- CaHgP<sub>2</sub>Sr [Cmc2<sub>1</sub>], (010) surface, 8.3-Å-thick slab: HSE06 calculated band gap 1.02 eV
- Sc3IrO [R-3c], (10-10) surface, 7.0 Å film: PBEsol calculated band gap 0.00 eV
- AgHfZn [P-62m], (10-10) surface, 13.4-Å-thick slab: BEEF-vdW calculated band gap 0.00 eV
- GeSe<sub>4</sub>Ti [I4<sub>1</sub>/a]: HSE06 calculated band gap 0.00 eV
- Sr<sub>2</sub>P<sub>2</sub>O<sub>7</sub> (strontium diphosphate) [C2/m]: HSE12s calculated band gap 7.05 eV
- AsNbSe<sub>5</sub> [P2<sub>1</sub>/m], 2D slab, layer number N = 1: HSE06+D3(BJ) calculated band gap 0.00 eV
- Ca<sub>3</sub>Sn [P6<sub>3</sub>/mmc]: mBEEF calculated band gap 0.00 eV
- Zn4O3S [I-42m]: r²SCAN calculated band gap 1.32 eV